* Pd2ZrGe in Cmcm: r2SCAN formation energy per atom -0.8 eV atom⁻¹
* Zn₈AuZr₃ in R3m, no. 160: r2SCAN formation energy per atom -0.3 eV atom⁻¹
* AgPd₂Mg₄ in R3̄m, no. 166: r2SCAN formation energy per atom -0.5 eV atom⁻¹
* LaCl₂F in C2/c, no. 15: r2SCAN formation energy per atom -3.3 eV atom⁻¹
* LiKRb₂Br₄ in Imma, no. 74: r²SCAN+rVV10 formation energy per atom -1.9 eV atom⁻¹
* CuK₄CsSb₂ in R3̄m, no. 166: r²SCAN+rVV10 formation energy per atom -0.5 eV atom⁻¹
* C₂₆H₂₄CoF₂N₈O₁₀ in P1̄, no. 2: r²SCAN+rVV10 formation energy per atom -0.4 eV atom⁻¹
* ytterbium(II) telluride in Fm3̄m, no. 225: r²SCAN+rVV10 formation energy per atom -1.8 eV atom⁻¹
* SrBa₂Li₄P₄ in Immm, no. 71: r2SCAN formation energy per atom -1.1 eV atom⁻¹
* PmCs₃Sb₂O₆ in P3̄m1, no. 164: r2SCAN formation energy per atom -2.1 eV atom⁻¹
* Tl2PbS3 in Immm: r²SCAN+rVV10 formation energy per atom -0.4 eV atom⁻¹
* RbCe(SO₄)₂·H₂O in P2₁/c, no. 14: r²SCAN+U formation energy per atom -2.1 eV atom⁻¹
* Fe₃VSi₄ in R3, no. 146: r2SCAN formation energy per atom -0.3 eV atom⁻¹
* C₁₄H₁₄N₄O₃S in P2₁, no. 4: r²SCAN+rVV10 formation energy per atom -0.2 eV atom⁻¹
* Ir₂Sr₃O₇ in P2/c, no. 13: r2SCAN formation energy per atom -2.0 eV atom⁻¹
* SnBi₂S₄ in Pnma, no. 62: r²SCAN+rVV10 formation energy per atom -0.5 eV atom⁻¹
* OsBa₂N₄ in P2₁/m, no. 11: r2SCAN formation energy per atom -0.7 eV atom⁻¹
* MnMg₃₀CaO₃₂ in P4/mmm, no. 123: r²SCAN+U formation energy per atom -3.0 eV atom⁻¹
* AlK₂F₆ in P3̄m1, no. 164: r2SCAN formation energy per atom -3.1 eV atom⁻¹
* AlPt₂La in Pnma, no. 62: r2SCAN formation energy per atom -1.2 eV atom⁻¹
* diamminedichloridoplatinum(II) in P4/mnc, no. 128: r²SCAN+rVV10 formation energy per atom -0.6 eV atom⁻¹ [experimental value: Pt(NH3)2Cl2 (P-1): formation enthalpy = -467.4 kJ/mol, or -0.4404 eV/atom (298 K, cis isomer)]
* Pd₁₂Zr₃Mg in P4/mmm, no. 123: r2SCAN formation energy per atom -0.8 eV atom⁻¹
* AlFeRh₂ in Fm3̄m, no. 225: r2SCAN formation energy per atom -0.7 eV atom⁻¹
* K2Tl2ZnF6 in C2/m: r2SCAN formation energy per atom -2.4 eV atom⁻¹
* MnCuBaTe₃ in Cmcm, no. 63: r²SCAN+rVV10 formation energy per atom -0.9 eV atom⁻¹
* Tb3Al in Pm-3m: r2SCAN formation energy per atom -0.2 eV atom⁻¹
* TmCaCsCl₆ in P312, no. 149: r²SCAN+rVV10 formation energy per atom -2.7 eV atom⁻¹
* PtRh₆W₅ in Immm, no. 71: r2SCAN formation energy per atom -0.2 eV atom⁻¹
* Ta2NiPd6 in Fmmm: r2SCAN formation energy per atom -0.3 eV atom⁻¹
* C₁₆H₁₆N₂OS in P1̄, no. 2: r²SCAN+rVV10 formation energy per atom -0.1 eV atom⁻¹
* Ba2Pd4Sn3As in P-4m2: r2SCAN formation energy per atom -0.7 eV atom⁻¹
* AmBiSr₂O₆ in P2₁/c, no. 14: r2SCAN formation energy per atom -2.5 eV atom⁻¹